Calculated properties

With PET-MAD-S 1.6 (machine-learned potential), we obtain for ordered LaIn0.25Ga0.75 (R-3m) (remark: without LO-TO splitting) a highest zone-center phonon frequency of 146 cm⁻¹.